HSE run on ordered Hf0.5Zr0.5O2 (Pc, No. 7), nearest-neighbor W_Hf–V_O pair, an ordered alloy, in its lowest form at each charge (remark: the spin is unsure; the supercell may bias an open shell's anisotropy; its two charges lie on unlike sites or axes; it may have changed its form; not checked against measurements) finished: thermodynamic transition level ε(+3/+2) relative to the valence band maximum under +2% biaxial strain in the (001) plane = 3.410 eV